Computed values

compound & space group & functional & remark & energy of mixing from LaAg4In and LaAu4In in the F-43m structure [meV/atom] \\
\hline
LaAgAu3In & R3m & r²SCAN+D3(BJ) & doubtful: it includes the strain energy of another functional's geometry & -25.11 \\
LaAg2Au2In & Imm2 & WC & doubtful: it includes the strain energy of another functional's geometry & -27.10 \\